First-principles data

Formula	Symmetry	Theory	Remark	Calculated electronic band gap [eV]	experiment
monoclinic Pt2 S4 Se2 Zr1	Cm, monoclinic	DFT-LDA	doubtful: the cells may differ in a second way, such as a distortion that only some of them made, so their differences needn't come from the stated change	0.68	-
trigonal Cd2 Hg1 S3	P3m1, trigonal	hybrid DFT (HSE06)	-	1.37	-
BaMgC2O6	R-3	HISS	-	7.25	-
orthorhombic Mo1 N1	Pnma, orthorhombic	HSE12	-	0.00	Mo1 N1 (phase not stated): band gap 0 eV (a metal, no gap)